Calculated properties

According to DD-RSH-CAM, Ba_C in cubic diamond (C) has a shortest Ba–C bond length, q = -1 of 2.00 Å, a Δr(Ba) from the lattice site, q = -1 of 0.19 Å, a shortest Ba–C bond length, q = -2 of 2.08 Å and a Δr(Ba) from the lattice site, q = -2 of 0.04 Å.